r2SCAN meta-GGA run on tetragonal Sr₂CoRu₃Si₄ (#115) finished: mean interband ε2 from 800 to 2500 nm = 22
r2SCAN meta-GGA run on CaYCu (I4mm) finished: mean interband ε2 from 800 to 2500 nm = 28